DFT results

As substituting for Si at the coincidence interface of C54 TiSi2(001) with N-terminated wurtzite AlN(000-1), one solute atom per 0.79 nm², matched at 4:9 surface cells, rotated by 0.1°, AlN strained by 2.5% and 1.9%, with a the shortest axis and c the longest | DFT (r2SCAN) (remark: not checked against measurements; an idealized interface, with no sites tried inside the AlN; the conductor would break within itself first; the fracture surfaces are metastable) | substitutional-solute segregation energy to the TiSi2 fracture surface from bulk TiSi2 (negative for favorable segregation) -1.35 eV